Simulation summary

bulk Si (Fd-3m) containing C_Si defects at a site fraction of 1.56% (7.7×10²⁰ cm⁻³) (periodic array of neutral dopants, at the undoped r2SCAN lattice, no spin-orbit coupling) was studied in LAK on r²SCAN geometries (remark: not checked against measurements), where its VBM energy of the doped crystal relative to the pristine VBM, after alignment at the host cores equals 0.004 eV, its unfolded spectral weight of the valence band maximum equals 96 %, its C contribution to the valence band maximum equals 1.3 %, its conduction-band shift ΔEc relative to the undoped crystal, aligned at the host cores equals -0.004 eV, its fraction of spectral weight preserved at the conduction band edge equals 92 % and its fraction of the conduction band edge state on carbon equals 2.3 %.
The band of the symmetric Ge-H stretch of GeH3 bonded to Si (one mode per cell) at the reacting site after the step GeH4(g) → GeH3* + H* (at the two atoms of one dimer (bare Si and bare Si)) on clean Si0.25Ge0.75(001)-2×1 (2.5 nm² cell) was studied in DFT-PBEsol (remark: not checked against measurements; the product may have lower forms), where its IR intensity per cell with the field normal to the surface equals 24 km/mol.
Within r²SCAN ΔSCF on r²SCAN+rVV10 geometries, a surface W atom (bonded to 10 W, and to F of the adsorbate; level with the adsorbate-free surface's top heavy atom; one of 3 alike) beside reacted HF (split into F (on W) and H (on W)) on bare W(110) surface (coverage 0.88 per nm²) (remark: its lab check passed, but had no case like this; other products may be lower) is found to have an EB(W 4f7/2) (EF = 0, calibrated to one experimental line) of 31.34 eV, a tungsten 4f7/2 core-electron binding energy shift (ΔCEBE) from the same level in the substrate of -0.05 eV, an initial-state contribution to the W 4f7/2 core-level shift relative to the substrate peak of 0.16 eV and a final-state term of ΔEB(W 4f7/2) relative to the substrate peak of -0.21 eV.
Within r²SCAN+rVV10//rev-vdW-DF2, atomic H adsorbed on Al-terminated θ-CuAl2(001) precovered with 4.1 C2H5 per nm² (1.46 nm² cell) (remark: the same calculation in rev-vdW-DF2 missed its lab check on clean surfaces; the surface itself rearranges) is found to have a formation energy E_f with respect to gaseous H₂ of -0.31 eV and a change in E_ads with respect to the pristine surface (positive = less strongly bound) of -0.23 eV.
Within r²SCAN+SOC, NiPTa (space group Pnma, no. 62) (r2SCAN structure, axes b < a < c) is found to have a ρλ along the a axis at constant λ of 64.3 ×10⁻¹⁶ Ω m², a b-axis ρ₀λ figure of merit in the constant-mean-free-path approximation of 64.3 ×10⁻¹⁶ Ω m², a ρλ along the c axis at constant λ of 60.2 ×10⁻¹⁶ Ω m² and a resistivity times electron mean free path (same λ for all states, from the directional mean of the conductivity) of 62.9 ×10⁻¹⁶ Ω m².
Within ωB97M-V//ωB97X-D3(BJ), gaseous RuBr2(CO)4 (name: dibromotetracarbonylruthenium) is found to have an energy change of the cation on relaxation from the neutral geometry of -0.70 eV and an anion relaxation energy, E(relaxed) − E(at neutral geometry), for an anion in loosely bound fragments of -0.79 eV.
Within DFT-HSE06, the point defect Alᵢ in Si (in the lowest form on its migration path) (remark: a rival form or path lies close; the same calculation in r2SCAN missed its lab check) is found to have a V_rel (q = +1, EF = VBM) of 12.6 Å³ and a relaxation volume at charge +1, Fermi level at the bottom of the conduction band of 9.8 Å³.
Within B2GP-PLYP-D3(BJ)//ωB97X-D3(BJ), gaseous Rh(CO)3(NO) (name: tricarbonyl(nitrosyl)rhodium) (remark: not checked against measurements; spin-contaminated) is found to have an anion vertical electron detachment energy (VEDE) of 2.54 eV.
the gas-phase dissociation Mo(iPr)F5⁺ (in loosely held pieces) → MoF5⁺ + iPr was studied in ωB97M-V//ωB97X-D3(BJ) (remark: not checked against measurements; DFT may falsely share the charge between the ion's pieces), where its energy change on dissociation at 0 K equals 3.50 eV.
Ge on In's site next to N on O's site in bixbyite In2O3 (space group Ia-3) (charge +1, spin 1/2, on the In site with 6 O at a mean 2.18 Å, about C1 symmetry, nucleus: O with 4 In at 2.14 to 2.23 Å, 2.85 Å from the atom with the most spin) was studied in r²SCAN on HSE06 geometries (remark: this charge is never the stable one; in a test radical the isotropic part was over 25% off the all-electron value), where its a_iso(¹⁷O) equals -11.8 MHz and its uniaxial hyperfine constant b of the oxygen-17 nucleus (A∥ = a + 2b) equals -8.05 MHz.
Within HSE06//r²SCAN+rVV10, the reaction HF(g) → HF(surface, split or whole) on otherwise bare Y₂O₃(111) slab in the bixbyite structure carrying 9.3 adsorbed HF per nm² (1.94 nm² cell) (remark: not checked against measurements; a rebuilt layer, which a real surface needn't reach) is found to have a mean energy of reaction for building up this coverage from zero of -1.82 eV and a mean energy change of the reaction on going from 6.2 nm⁻² to this coverage of -1.25 eV.
the reaction B(NH₂)(g) + e⁻ → B⁺(g) + NH₂⁻(g) + e⁻ was studied in B2GP-PLYP-D3(BJ)//ωB97X-D3(BJ) (remark: not checked against measurements), where its thermochemical reaction threshold ΔE(0 K) equals 13.32 eV.
Within harmonic transition-state theory on r²SCAN+rVV10//rev-vdW-DF2, the carbon-depositing step COH* → OH* + C* on mixed nickel/silicon-terminated NiSi(111) (remark: the same calculation in rev-vdW-DF2 missed its lab check on barriers; the surface itself rearranges) is found to have a log10 of the reverse rate constant in s⁻¹ at 300 °C, per site at unit coverages of -5.5.
Glide on (10-10) with slip vector 1/3[-12-10] in Ge (space group P6₃/mmc, no. 194) (between atomic planes 1.15 Å apart, between its closer planes) was studied in DFT-r2SCAN, where its length of the slip vector, b equals 3.997 Å.
Within HSE06 (relaxed in HSE06), nitrogen incorporated in place of oxygen in a low-density amorphous InGaZnO₄ network (mass density 4.75 g/cm³) (at an O site originally bonded to Ga at 1.83 Å, Ga at 1.85 Å, Zn at 1.90 Å) (remark: a learned potential made the glass; not checked against measurements, and a related check on crystals missed; one site in one model; includes a lasting rearrangement of the glass) is found to have a donor level (+/0) below Ec of 1.48 eV, a transition level (+/-) above Ev of 1.71 eV and a donor level (+/0) above Ev of 1.16 eV.
Within HSE06 ΔSCF on r²SCAN+rVV10 geometries, a surface N atom (bonded to 3 H and Al; donating an H bond to F, donating 2 H bonds to N; level with the adsorbate-free surface's top heavy atom) beside reacted XeF2 (split into Xe (with no bond to the surface), F (with no bond to the surface) and F (on Al)) on NH₂/NH₃-terminated AlN(0001) (3:1, one adsorbate on each top Al atom) (coverage 1.00 per nm²) (remark: its lab check passed, but had no case like this; the slab has an unscreened polarization field; the slab's own field lowers the top's lines by roughly 0.55 eV against the substrate's; other products may be lower) is found to have a binding energy Eb of the nitrogen 1s level with respect to the vacuum level of the surface without adsorbates (calibrated to one measured line) of 404.10 eV and a nitrogen 1s core-electron binding energy shift (ΔCEBE) from the same level in the substrate of 3.34 eV.
The reaction Mo(cht)(CO)3 → Mo(cht)(CO)2* + CO* (Mo(cht)(CO)3 = tricarbonyl(cycloheptatriene)molybdenum) at a full inhibitor layer of butanethiol (bound by BuSH → C4H9S* + ½ H2; 5.6 per nm²) on bare TiN(100) surface (1.78 nm² cell, gas at 10 Pa) was studied in transition-state theory on optB88-vdW//r²SCAN+rVV10 (remark: not checked against measurements; from a constrained structure, not a true saddle; its electronic state is in doubt; the final products' energy is unknown; the reference layer relaxed to a lower form; with estimated vibrations), where its log10 of the net rate per site in s⁻¹ at 150 °C, ignoring competing reactions equals -79.8, its log10 of the net rate per site in s⁻¹ at 250 °C, ignoring competing reactions equals -65.2 and its log10 of the net rate per site in s⁻¹ at 350 °C, ignoring competing reactions equals -55.2.
Within DFT-r2SCAN, an O atom (bonded to 1 Ga and 2 Zn; to 1 In, 1 Ga and 1 Zn without the defect; 2.73 Å from the defect) at an O vacancy (charge +2; the missing O was bonded to 2 In, 1 Ga and 1 Zn; nearest metals Zn at 2.0 Å, In at 2.2 Å, Ga at 2.3 Å, In at 2.6 Å and Zn at 3.1 Å) in amorphous In-Ga-Zn oxide (In:Ga:Zn = 4:2:3) (remark: such values missed their lab check; a learned potential made the glass) is found to have a nuclear quadrupole coupling constant C_Q of ¹⁷O of 4.56 MHz and a quadrupolar asymmetry of 0.55.
the gas-phase dissociative ionization e⁻ + GeH3Me → GeH2Me⁺ + H + 2 e⁻ was studied in ωB97M-V//ωB97X-D3(BJ) (remark: not checked against measurements), where its thermochemical reaction threshold ΔE(0 K) equals 10.81 eV.
The band of the antisymmetric C-F stretch of CF bonded to C and two F (mixed with the skeletal bend at C bonded to C and three F; the higher in wavenumber of 2 such; one mode per cell) at the reacting site after the step OH* + CF3COOH → O2CCF3* + H2O on hydroxyl-terminated monoclinic HfO₂(-111) with 2.3 terminal and 2.3 bridged OH per nm² (1.3 nm² cell) was studied in r²SCAN+rVV10 (remark: the product may have lower forms), where its average length of the stretching bonds equals 1.331 Å, its Cartesian interatomic force constant along the bond equals 26.5 eV/Å² and its relative contribution of the named vibration to the band equals 57 %.
Within r²SCAN+rVV10, the etch step *Sr + *OH + HF(g) + H2O(g) → *Sr-F + H2O(g) + H2O(g) (HF turning OH into H2O, with H2O as the proton's relay, with its F going to Sr) on hydroxylated tetragonal SrTiO3(001), SrO-ended, with 3.3 OH that bridge two Sr and 3.3 lattice OH per nm² (1.21 nm² cell) (remark: the saddle covers only a later part of the step; the saddle may be that of another motion; the surface is metastable, as it has a lower form) is found to have a Sr-F separation at the saddle point (bond formed in the reaction) of 3.47 Å, a O-H distance at the transition state (a bond that the reaction forms, shorter of two) of 0.98 Å, a O-H distance at the transition state (a bond that the reaction forms, longer of two) of 1.02 Å, an interatomic F-H distance in the activated complex (bond cleaved by the reaction) of 1.75 Å, an interatomic O-H distance in the activated complex (bond cleaved by the reaction) of 2.72 Å and an O-Sr interatomic distance at the saddle point, shorter of two bonds the reaction breaks of 2.62 Å.
Within rev-vdW-DF2, the band of the N-C stretch of CH3 bonded to N (mixed with the N-C stretch of CH2 bonded to C and N; skeletal bend at Hf bonded to three N and O; the 2nd highest in wavenumber of 3 such; one mode per cell) at the reacting site after the step O-H* + Hf(NEtMe)4 → O-Hf(NEtMe)3* + HNEtMe on amorphous SiO₂ slab bearing 4.1 OH per square nanometer of surface (1.5 nm² cell) (remark: not checked against measurements; one small patch, and a learned potential made the glass; the product may have lower forms) is found to have an IR intensity per cell with the field normal to the surface of 0.8 km/mol.
An In atom (bonded to 5 O; 3.63 Å from the defect) at an O vacancy holding two H (charge 0; as two H on metals; the missing O was bonded to 3 In and 1 Ga; nearest metals Ga at 1.9 Å, In at 2.2 Å, In at 2.3 Å, In at 2.5 Å and In at 3.4 Å) in amorphous indium gallium oxide with an atomic In:Ga ratio of 2:1 was studied in LAK on r²SCAN geometries (remark: such values missed their lab check, which had only other elements; a learned potential made the glass), where its QCC C_Q for In-115 equals -189 MHz.
Within ωB97M-V//ωB97X-D3(BJ), the gas-phase dissociative ionization e⁻ + GeCl3(NCO) → GeCl2(NCO)⁺ + Cl + 2 e⁻ (remark: not checked against measurements) is found to have a thermochemical reaction threshold ΔE(0 K) of 12.18 eV.